Simulation summary

Crystal	System	Method	Remark	Result
amorphous InGaZnO4 of low density (5.53 g/cm³)	O atom (bonded to 3 Ga; 3.14 Å from the defect) at an O vacancy (charge +2; the missing O was bonded to 3 Ga and 1 Zn; nearest metals Ga at 2.1 Å, Zn at 2.3 Å, Ga at 2.4 Å, Ga at 2.4 Å and Ga at 3.1 Å)	HSE06 on r2SCAN geometries	such values missed their lab check; a learned potential made the glass	¹⁷O C_Q 5.76 MHz
amorphous multicomponent oxide with In, Ga and Zn cations in a mole ratio of 2:1:2	O atom (bonded to 1 In, 1 Ga and 2 Zn; 2.80 Å from the defect) at an O vacancy holding two H (charge +2; as one H on metal and a hydroxyl; the missing O was bonded to 2 In, 1 Ga and 1 Zn; nearest metals Zn at 1.9 Å, In at 2.2 Å, Ga at 2.4 Å, In at 2.6 Å and Zn at 3.2 Å)	LAK on r2SCAN geometries	such values missed their lab check; a learned potential made the glass	¹⁷O C_Q -1.67 MHz
amorphous In-Ga-Zn oxide (In:Ga:Zn = 3:1:2)	O atom (bonded to 2 In and 1 Ga; 3.59 Å from the defect) at interstitial H (charge +1; as a hydroxyl; nearest metals Zn at 2.3 Å, Ga at 2.4 Å, Zn at 2.7 Å, In at 2.8 Å and Ga at 2.9 Å)	LAK on r2SCAN geometries	such values missed their lab check; a learned potential made the glass	¹⁷O C_Q -3.04 MHz
amorphous multicomponent oxide with In, Ga and Zn cations in a mole ratio of 1:3:2	O atom (bonded to 1 In, 1 Ga and 1 Zn; 3.91 Å from the defect) at interstitial H (charge -1; as a hydroxyl; nearest metals Ga at 2.5 Å, Zn at 2.5 Å, Ga at 2.6 Å, In at 3.0 Å and Zn at 3.4 Å)	LAK on r2SCAN geometries	such values missed their lab check; a learned potential made the glass; metals trap two of the electrons, and in HSE06 such forms are almost never as stable as charge +1	¹⁷O C_Q 4.80 MHz
amorphous indium zinc oxide with an atomic In:Zn ratio of 1:5	O atom (bonded to 1 In and 3 Zn; 3.46 Å from the defect) at interstitial H (charge -1; as a hydroxyl; nearest metals Zn at 2.4 Å, Zn at 2.5 Å, Zn at 2.5 Å, Zn at 2.6 Å and Zn at 2.7 Å)	HSE06 on r2SCAN geometries	such values missed their lab check; a learned potential made the glass; metals trap two of the electrons, and in HSE06 such forms are almost never as stable as charge +1; includes a lasting rearrangement of the glass	¹⁷O C_Q -1.93 MHz
amorphous gallium zinc oxide with an atomic Ga:Zn ratio of 2:1	O atom (bonded to 2 Ga and 2 Zn at 1.84 to 2.29 Å), defect-free, melt-quenched sample 1	LAK on r2SCAN geometries	such values missed their lab check; a learned potential made the glass	¹⁷O C_Q -3.28 MHz
amorphous multicomponent oxide with In, Ga and Zn cations in a mole ratio of 2:2:1	O atom (bonded to 2 In and 1 Zn at 2.02 to 2.11 Å), defect-free, melt-quenched sample 4	r2SCAN with semicore states	such values missed their lab check; a learned potential made the glass	¹⁷O C_Q 5.19 MHz
amorphous multicomponent oxide with In, Ga and Zn cations in a mole ratio of 3:2:1	O atom (bonded to 2 In, 1 Ga and 1 Zn; 2.86 Å from the defect) at an O vacancy holding one H (charge +1; as H on metal; the missing O was bonded to 2 In and 1 Zn; nearest metals In at 1.9 Å, Zn at 2.3 Å, In at 2.6 Å, Ga at 2.9 Å and Ga at 3.3 Å)	LAK on r2SCAN geometries	such values missed their lab check; a learned potential made the glass; includes a lasting rearrangement of the glass	¹⁷O C_Q 1.61 MHz
amorphous In-Ga-Zn oxide (In:Ga:Zn = 10:1:1)	O atom (bonded to 4 In; 3.42 Å from the defect) at interstitial H (charge +1; as a hydroxyl; nearest metals In at 2.5 Å, In at 2.7 Å, Ga at 2.7 Å, In at 2.8 Å and In at 2.9 Å)	r2SCAN	such values missed their lab check; a learned potential made the glass; includes a lasting rearrangement of the glass	¹⁷O C_Q 1.51 MHz; quadrupole asymmetry parameter η 0.53
amorphous multicomponent oxide with In, Ga and Zn cations in a mole ratio of 2:1:1	O atom (bonded to 2 In and 2 Ga at 1.92 to 2.19 Å), defect-free, melt-quenched sample 2	r2SCAN	such values missed their lab check; a learned potential made the glass	¹⁷O C_Q -2.52 MHz; quadrupole asymmetry parameter η 0.58
amorphous multicomponent oxide with In, Ga and Zn cations in a mole ratio of 4:2:3	O atom (bonded to 1 In and 3 Zn; 3.74 Å from the defect) at interstitial H (charge -1; as H on metal; nearest metals In at 1.8 Å, Ga at 2.3 Å, Ga at 2.7 Å, Zn at 2.8 Å and Zn at 3.0 Å)	LAK on r2SCAN geometries	such values missed their lab check; a learned potential made the glass; usually not the lowest form at this charge	¹⁷O C_Q 1.80 MHz
amorphous indium gallium oxide with an atomic In:Ga ratio of 1:2	O atom (bonded to 2 In and 1 Ga; 2.71 Å from the defect) at an O vacancy holding one H (charge +1; as H on metal; the missing O was bonded to 1 In and 2 Ga; nearest metals Ga at 1.9 Å, Ga at 2.0 Å, In at 2.3 Å, In at 3.3 Å and Ga at 3.5 Å)	r2SCAN	such values missed their lab check; a learned potential made the glass	¹⁷O C_Q 4.03 MHz; quadrupole asymmetry parameter η 0.35